Simulation summary

Crystal & Symmetry & Functional & r2SCAN superconducting transition temperature from isotropic Eliashberg theory [K] \\
\hline
Pt2HgBi & P-6m2 & isotropic Eliashberg theory in r2SCAN & 0.0 \\
MgAl$_2$B$_6$ & No. 191 & isotropic Eliashberg theory in r2SCAN & 0.0 \\